Calculated properties

1. HfZrO4 (Pc), Y on Zr's site next to a vacancy of O, polar orthorhombic phase, Hf and Zr in alternate (001) planes, charge 0, spin 1/2, on the O site with 1 Hf and 2 Zr at a mean 2.11 Å, about C1 symmetry, nucleus: Zr with 6 O at 2.01 to 2.25 Å, 3.59 Å from the atom with the most spin: HSE06 (remark: the isotropic part lacks core polarization) b(⁹¹Zr) (axial hf coupling, A∥ = a + 2b) -10.5 MHz
2. monoclinic zirconium(IV) oxide (P21/c, monoclinic), Ag_Zr, charge 0, spin 1/2, about C1 symmetry, nucleus: Zr with 7 O at 2.05 to 2.29 Å, 2.12 Å from the atom with the most spin: HSE06 (remark: a lower, rearranged state exists; the isotropic part lacks core polarization) b(⁹¹Zr) (axial hf coupling, A∥ = a + 2b) 0.65 MHz
3. wurtzite AlN (P63mc), Hf on Al's site next to Zr on Al's site, charge +1, spin 1/2, about C1 symmetry, nucleus: Zr with 4 N at 2.04 to 2.10 Å, part of the defect and with the most spin: DD-PBE0 on HSE06 geometries (remark: hardly checked against measurements for such a metal; the orbital term is left out, and may be large; the isotropic part lacks core polarization) b(⁹¹Zr) (axial hf coupling, A∥ = a + 2b) -27.1 MHz